{"compound": "bare Cu(111)", "system": "surface Cu atom (bonded to 9 Cu, and to 3 O and Ru of the adsorbate; 0.2 Å below the adsorbate-free surface's top heavy atom) beside intact adsorbed RuO4, coverage 1.14 per nm²", "method": "PBEsol ΔSCF on r²SCAN+rVV10 geometries", "remark": "its lab check passed, but had no case like this", "core-level Cu 2p3/2 binding energy (from the Fermi level, calibrated to one measured line) [eV]": 932.47, "core-level Cu 2p3/2 binding-energy shift (relative to the substrate's own line) [eV]": -0.34}
{"compound": "the reaction CH3CH(CH3)OH* → CH3C(CH3)OH* + H* on Ir(111) precovered with 11.6 F per nm²", "system": "1.03 nm² cell", "method": "harmonic transition-state theory on RPBE//rev-vdW-DF2", "remark": "the barrier may be too low, as DFT didn't follow the whole path; may be too fast, as any rise to the separated fragments isn't counted", "log10 of the forward rate constant in s⁻¹ (200 °C)": 7.6, "log10 of the forward rate constant in s⁻¹ (300 °C)": 8.6, "log10 of the forward rate constant in s⁻¹ (400 °C)": 9.3}